1. Cu3TaSe2Te2 in Cmm2: r²SCAN Θ_D (elastic) 212.0 K
2. rhombohedral AlB5N6 in R3, rhombohedral: r²SCAN Θ_D (elastic) 1574 K
3. orthorhombic BiIrTe in Pca2_1, orthorhombic: GGA-PBEsol Θ_D (elastic) 275.1 K
4. MgAlPSe in R3m: GGA-PBEsol Θ_D (elastic) 354.5 K
5. monoclinic Au2K3CsSb2 in Pm, monoclinic: GGA-PBEsol Θ_D (elastic) 120.7 K
6. Ga6Sb3Se2S in C2/m: PET-OMAD-S (machine-learned potential) Θ_D (elastic) 204.1 K
7. rhombohedral ZrLuN2 in R-3m, rhombohedral: GGA-PBEsol Θ_D (elastic) 589.8 K
8. tetragonal PdTi2Zr in P4/mmm, tetragonal: GGA-PBEsol Θ_D (elastic) 366.2 K
9. Ca2HfVN4 in P2/m: GGA-PBEsol Θ_D (elastic) 676.0 K
10. tetragonal In2ZnNb in P4/mmm, tetragonal: GGA-PBEsol Θ_D (elastic) 275.5 K
11. tetragonal In3P2As in I-4m2, tetragonal: GGA-PBEsol Θ_D (elastic) 273.0 K
12. tetragonal Pt2IrTi in P4/mmm, tetragonal: GGA-PBEsol Θ_D (elastic) 401.5 K
13. monoclinic Sn2PbCaTe4 in P2/m, monoclinic: GGA-PBEsol Θ_D (elastic) 207.2 K
14. K2GaH5 in P4/mmm: GGA-PBEsol Θ_D (elastic) 358.1 K
15. tetragonal AgRbCs4O2Te in P4/mmm, tetragonal: GGA-PBEsol Θ_D (elastic) 133.6 K
16. tetragonal PdIr in P4/mmm, tetragonal: N12 Θ_D (elastic) 359.3 K